Calculated properties

r2SCAN meta-GGA predicts that an O atom (neighbours Zn at 1.98 Å (which has 5 O), Zn at 2.03 Å (4 O), In at 2.18 Å (6 O), In at 2.25 Å (6 O)) in amorphous In-Ga-Zn-O (In:Ga:Zn = 5:1:6) (melt-quench model no. 7, without defects) (remark: not checked against measurements; a learned potential made the glass) has an initial-state oxygen 1s core-electron binding energy minus its mean value in the film without defects of -0.02 eV. TASK on r2SCAN+rVV10 geometries predicts that the Pd(110)/w-Al0.67Sc0.33N(0001)/Pd(110) capacitor in short circuit (8 cation monolayers, chemically ordered with zigzag rows of the minor cation, single-domain state, abrupt contacts to fcc Pd strained onto the film) (remark: the same calculation in r2SCAN+rVV10 missed its lab check; the electrode is strained by up to 5.6%; an electrode reconstructed; includes any change in the interface's bonding) has a change in electron Schottky barrier height on polarization reversal (P away from minus toward the electrode) of 0.88 eV. r2SCAN+rVV10//rev-vdW-DF2 predicts that the reaction Ir(MeCp)(cod)* → Ir(cyclo[CH2CH2CHCHCH2CHCHCH])(MeCp)* + H* on Ir(100) (cod: 1,5-cyclooctadiene) (remark: the same calculation in rev-vdW-DF2 missed its lab check) has a barrier height from the adsorbed reactant to the transition state of 0.59 eV and an ETS relative to the gas-phase reactant of -1.51 eV. G0W0@ωB97X-D3(BJ)//ωB97X-D3(BJ) gives gaseous tBuOH (name: tert-butanol) (remark: not checked against measurements) an IE of occupied level 12, numbered from the top with degenerate levels merged of 22.6 eV, an IE of occupied level 13, numbered from the top with degenerate levels merged of 25.2 eV and an IE of occupied level 14, numbered from the top with degenerate levels merged of 31.6 eV. B3LYP-D4/C-PCM predicts that the NH3-assisted oxidation by H2O2 in water of the Ge-Si bond in a GeH2(OH)-SiH3 cluster representing SiGe (3 extra waters included explicitly, relative to the preassociated etchant at 1 M, multistep oxidation path) (remark: this method missed its lab check; ωB97M-V's barriers for Ge and SiGe are far above those from measured etch rates) has a free energy rise between the two structures that determine the ωB97M-V barrier (25 °C) of 54.6 kJ/mol. rev-vdW-DF2 predicts that Pt(CH3)3Cp adsorbed on Pt(111) has a shortest C–Pt bond length between adsorbate and surface of 2.14 Å, a largest Pt-C bond length inside the adsorbate of 2.29 Å and a r_max(C–C), adsorbate-internal bonds of 1.51 Å. LAK on r2SCAN geometries gives an O atom (bonded to 3 Ga; 2.67 Å from the defect) at an O vacancy holding one H (charge +1; as H on metal; the missing O was bonded to 3 Ga; nearest metals Ga at 1.8 Å, Ga at 2.0 Å, Ga at 2.1 Å, Ga at 3.1 Å and Ga at 3.6 Å) in amorphous InGaO_x (In/Ga = 1/5) (remark: such values missed their lab check; a learned potential made the glass) a ¹⁷O quadrupole coupling constant (C_Q) of 5.01 MHz. HSE06 on r2SCAN geometries predicts that a Zn atom (bonded to 4 O at 1.89 to 2.11 Å) (the 3rd highest in coupling of 3 such) in amorphous GaZnO_x (Ga/Zn = 1/5) (melt-quench model no. 3, without defects) (remark: such values missed their lab check; a learned potential made the glass) has a C_Q(⁶⁷Zn) of -29.9 MHz. r2SCAN ΔSCF on r2SCAN+rVV10 geometries gives an N atom (in C12H31MoN4; bonded to H, 2 C and Mo; donating an H bond to O) of reacted Mo(NtBu)2(NMe2)2 (turned into C12H31MoN4 (with H from the slab, on O)) on (OH + H)/Si(100)-(2×1) (one pair per dimer, all OH on one side of the row) (θ = 0.42 nm⁻²) (remark: not checked against measurements; the surface is metastable, as it has a lower form; other products may be lower) a N 1s chemical shift of binding energy relative to N bonded to 2 C and Mo in free-molecule Mo(NtBu)2(NMe2)2 of 1.33 eV, an initial-state part of the N 1s shift (relative to N bonded to 2 C and Mo in gaseous Mo(NtBu)2(NMe2)2) of 1.73 eV and a final-state (screening) part of the N 1s shift (relative to N bonded to 2 C and Mo in gaseous Mo(NtBu)2(NMe2)2) of -0.40 eV. DFT (PBEsol) predicts that a 3-atom Nb cluster on monolayer WS2 (lowest form found, unreacted with the surface) (remark: the same calculation in r2SCAN+rVV10 missed its lab check; the intact adatom is only metastable; a cluster changed between flat and heaped in this method) has an energy per atom to break the cluster up completely into isolated adatoms on the surface of 2.11 eV and an E_(N−1) + E1 − EN (adsorbed clusters and isolated adatom) of 3.45 eV. r2SCAN meta-GGA gives Y on In's site in zinc-blende InP (space group F-43m) (charge 0) an average partial charge from Bader analysis of 4 phosphorus atoms 2.7 Å away from the defect center of -1.07 e, an average partial charge from Bader analysis of 11 indium atoms 4.2 Å away from the defect center of 0.82 e and an average partial charge from Bader analysis of 4 phosphorus atoms 4.9 Å away from the defect center of -0.82 e. DD-PBE0 on HSE06 geometries gives the complex formed by a strontium-for-hafnium substitution and a vacant oxygen site (SrHf–VO) in ZrHfO4 (space group #7) (polar orthorhombic phase, Hf and Zr in alternate (001) planes, charge -1, spin 1/2, on the O site with 2 Hf and 1 Zr at a mean 2.11 Å, about C1 symmetry, nucleus: Hf with 6 O at 2.03 to 2.22 Å, 3.59 Å from the atom with the most spin) a net spin within the atom's Voronoi cell of 0.158 electrons.